Q: What does r2SCAN meta-GGA give for TaNi5 [P-62m, hexagonal] (ε_[0001] = -3%, uniaxial)?
A: The minimum optical phonon frequency ω_min at the Γ point (imaginary modes negative) is 148.4 cm⁻¹.

Task: estimate the DFT (PBEsol) result for Zr3CuPtNiAl3 [P-6, hexagonal].
Answer: atomic volume 16.4 Å³/atom